Calculated properties

Task: estimate the DFT (r2SCAN) result for tetragonal NbKRb2O4 (I-42m).
Answer: calculated Eg^dir 3.874 eV

Q: What does DFT-PBEsol give for trigonal MoWO6 (P3m1) (ordering with P3m1 symmetry, 33% of pairs unlike)?
A: The formation energy from the elements is -2.1 eV/atom.